Computed values

Hg4Cu5Si (space group #65); r2SCAN; ρ: 11.03 g/cm3; decomposition energy ΔE_d (compound minus competing phases): 121 meV/atom; atomization energy per atom: 2.52 eV per atom; DOS at the Fermi level: 0.30 per eV per atom
LuCuSe2 (space group P3m1); r2SCAN; ρ: 7.38 g/cm3; decomposition energy ΔE_d (compound minus competing phases): 16 meV/atom; atomization energy per atom: 4.67 eV per atom [experiment: LuCuSe2 (trigonal, P-3): density = 7.35 g/cm³ (X-ray)]
V3Sc2O8 (space group #2); r2SCAN+U; ρ: 4.34 g/cm3; decomposition energy ΔE_d (compound minus competing phases): 9 meV/atom
HgTi (space group #129); r2SCAN; ρ: 10.79 g/cm3; decomposition energy ΔE_d (compound minus competing phases): 80 meV/atom; atomization energy per atom: 2.62 eV per atom; DOS at the Fermi level: 0.54 per eV per atom
Ta3Bi2RbCs2O12 (space group #11); r2SCAN+rVV10; ρ: 6.51 g/cm3; decomposition energy ΔE_d (compound minus competing phases): 68 meV/atom; atomization energy per atom: 5.78 eV per atom
hexagonal molybdenum phosphide; r2SCAN; ρ: 7.31 g/cm3; decomposition energy ΔE_d (compound minus competing phases): -114 meV/atom; atomization energy per atom: 5.21 eV per atom; DOS at the Fermi level: 0.37 per eV per atom [experiment: density = 7.34 g/cm³]
CuNaTe (space group #194); r2SCAN+rVV10; ρ: 5.10 g/cm3; decomposition energy ΔE_d (compound minus competing phases): 23 meV/atom; atomization energy per atom: 3.16 eV per atom
Ce3PtZrO9 (space group Fmmm); r2SCAN; ρ: 7.83 g/cm3; decomposition energy ΔE_d (compound minus competing phases): 74 meV/atom; atomization energy per atom: 6.68 eV per atom
V3Hf2N5 (space group #12); r2SCAN; ρ: 9.28 g/cm3; decomposition energy ΔE_d (compound minus competing phases): 29 meV/atom; atomization energy per atom: 6.63 eV per atom
Ga3In5Zn4S16 (space group #166); r2SCAN; ρ: 4.52 g/cm3; decomposition energy ΔE_d (compound minus competing phases): 59 meV/atom; atomization energy per atom: 3.42 eV per atom
YThGe2 (space group Amm2); r2SCAN; ρ: 7.88 g/cm3; decomposition energy ΔE_d (compound minus competing phases): 92 meV/atom; atomization energy per atom: 5.31 eV per atom; DOS at the Fermi level: 0.50 per eV per atom
Hf5Ca3C5O3 (space group #123); r2SCAN; ρ: 8.99 g/cm3; decomposition energy ΔE_d (compound minus competing phases): 73 meV/atom; atomization energy per atom: 7.10 eV per atom; DOS at the Fermi level: 0.08 per eV per atom